Calculations on the reaction BH2* → BH* + H* (decomposition of an adsorbed fragment; the group's H moves to a surface Si atom that is three or more bonds from its site, and its B atom bonds to a surface Si atom that is two bonds from its site) at the two atoms of one dimer (Si-BH2 and Si-H) on otherwise clean Si(001)-2×1, strained by +1.5% in its plane (2.44 nm² cell) with RPBE//r2SCAN+rVV10 (remark: not checked against measurements; a bare dimer is flat rather than buckled in some state; on this stretched face a flat dimer may be lower; the surface rearranged as it relaxed) yield a reaction energy for forming the product at the most favorable site found of -0.74 eV.
With RPBE//r2SCAN+rVV10, we obtain for the reaction MoO2Cl2 → MoO2Cl* + Cl* (dissociative adsorption) on bare Ti(0001) (1.19 nm² cell) (remark: not checked against measurements; its electronic state is in doubt; other bonds change too; r2SCAN+rVV10's magnetism here may be an artefact) an energy of reaction, from isolated reactants to product of -7.10 eV.
Calculations on the etch step *TiCl2 + HCl(g) → *TiCl2-Cl + H (on 1 O) (HCl splitting its H-Cl bond) on chlorinated (110) surface of rutile TiO2 bearing 2.6 Cl/nm² at terminal sites and 2.6 Cl/nm² at bridging sites (at a site where one Ti atom starts bonded to O at 1.83, O at 1.84, O at 1.96, O at 2.01, Cl at 2.47, Cl at 2.50 Å, 1.15 nm² cell) with RPBE//r2SCAN+rVV10 (remark: not checked against measurements; includes the strain of a crowded layer; other bonds change too; sensitive to the slab's thickness; the product isn't quite the equation's) yield a reaction energy referenced to the separated reactants of 0.76 eV.
Calculations on the reaction Al(MeCp)I* → AlI* + (MeCp)* on Al/Sc-terminated Al3Sc(111) with rev-vdW-DF2 (remark: this method puts whole depositions too far uphill; an adsorbate has partly split) yield a ΔE of reaction with adsorbates at infinite separation of -0.42 eV.
Calculations on P(CH3)3(ads) → P(CH3)2(ads) + CH3(ads) on Al-terminated theta-CuAl2(001) with r2SCAN+rVV10//rev-vdW-DF2 (remark: not checked against measurements) yield a ΔE of reaction with adsorbates at infinite separation of -0.12 eV.
Calculations on the reaction Ru(OH)* + H* → Ru* + H2O* on Ru(0001) with RPBE//rev-vdW-DF2 (remark: this method puts whole depositions too far uphill) yield a ΔE of reaction with adsorbates at infinite separation of 0.93 eV.
Calculations on the etch step (*O)3Si(CH3) + HCl(g) → (*O)2SiCl(CH3) + *OH (HCl breaking the Si-O back bond) on SiO2 (amorphous, Si-CH3 coverage 4.1 nm⁻²) (at the Si that starts bonded to O at 1.61, O at 1.64, O at 1.66 and C at 1.84 Å, whose 1.66 Å bond breaks, 1.45 nm² cell) with r2SCAN+rVV10 (remark: not checked against measurements; may include the release of crowding strain; one patch of a glass that a learned potential made; one site of one small amorphous model) yield a ΔE_rxn from isolated reactants to product of -1.03 eV.
With rev-vdW-DF2, we obtain for CH3N* → CH3* + N* on Co(0001) (remark: not checked against measurements) a ΔE of reaction with adsorbates at infinite separation of 0.12 eV.
Calculations on CC(O)O* dissociation into CO2* and C* on Rh(211) with rev-vdW-DF2 (remark: not checked against measurements) yield a ΔE of reaction with adsorbates at infinite separation of -0.37 eV.
With rev-vdW-DF2, we obtain for decomposition of adsorbed MoH(CO)3 to adsorbed MoH(CO)2 and adsorbed CO on the Mo(110) surface (remark: this method puts whole depositions too far uphill) a ΔE of reaction with adsorbates at infinite separation of -0.17 eV.
With RPBE//rev-vdW-DF2, we obtain for the elementary step cyclo[CCCH2CH2CCHCH2CH2]* → cyclo[CCCH2CH2CCCH2CH2]* + H* on the Ir(211) surface (remark: not checked against measurements) a ΔE of reaction with adsorbates at infinite separation of 0.68 eV.
Calculations on the reaction CH3* + H* → CH4(g) (recombinative desorption) at neighbouring atoms of two dimers in one row (Si-CH3 and Ge-H) on otherwise H-covered Si(001)-2×1 (2.36 nm² cell) with RPBE//r2SCAN+rVV10 (remark: not checked against measurements; a state with two lone dangling bonds may have a lower, spin-polarized form) yield a net reaction energy to the desorbed, separated products of 1.35 eV, a ΔEr to the adsorbed product state, prior to desorption of 1.42 eV and a desorption energy of the gaseous product of -0.07 eV.
With optB88-vdW//r2SCAN+rVV10, we obtain for the reaction N-H* + Ru(EtCp)(NC4H4) → N-Ru(EtCp)* + pyrrole (Ru(EtCp)(NC4H4) = (ethylcyclopentadienyl)(pyrrolyl)ruthenium) on AlN(0001), with NH2 on three in four of the top Al atoms and NH3 on the rest (1.00 nm² cell) (remark: not checked against measurements; the polar slab has an unscreened field) a reaction energy including product desorption, relative to the separated reactants, with the surface annealed of 0.67 eV.
Calculations on the reaction MoO2Cl2 → MoO2Cl* + Cl* at a full inhibitor layer of acetic acid (bound by AcOH → C2H3O2* + ½ H2; 7.4 per nm²) on W(110) (clean surface) (1.48 nm² cell) with optB88-vdW//r2SCAN+rVV10 (remark: not checked against measurements; the inhibitors move aside, over an unknown barrier) yield an energy of the adsorbed products relative to the separated reactants of 0.43 eV.
With r2SCAN+rVV10//rev-vdW-DF2, we obtain for MoO(NH3)Cl2* → MoO(NH2)Cl2* + H* on the Mo/N-terminated β-Mo2N(001) surface (remark: this method puts whole depositions too far uphill) a ΔE of reaction with adsorbates at infinite separation of -1.09 eV.
With r2SCAN+rVV10, we obtain for the reaction [C4H9O3P]H* + MoCl5 → [C4H9O3P]MoCl4* + HCl at a full inhibitor layer of butylphosphonic acid (bound by BuPO3H2 → PC4H10O3* + ½ H2; 5.6 per nm²), less one molecule per cell, on clean TiN(100) surface (1.78 nm² cell) (remark: not checked against measurements; other bonds change too) an energy of the adsorbed products relative to the separated reactants of -0.86 eV.